First-principles data

potassium silver indium fluoride K24Ag7InF48 [P-1] | r²SCAN | bulk modulus: 35 GPa
intermetallic Ce2FeIr3 [R-3m] | r²SCAN | bulk modulus: 164 GPa
LiSr2Hg [Amm2] | r²SCAN+rVV10 | bulk modulus: 22 GPa
anilite Cu7S4 | r²SCAN | bulk modulus: 90 GPa
intermetallic Ni5Cu4 [I4/mmm] | r²SCAN | bulk modulus: 194 GPa
calcium aluminum germanide CaAlGe2 [P-3m1] | r²SCAN | bulk modulus: 60 GPa
zirconium beryllium nitride Zr4BeN2 [Cmcm] | r²SCAN | bulk modulus: 174 GPa
K3MnV2O8 [C2/m] | r²SCAN+U | bulk modulus: 51 GPa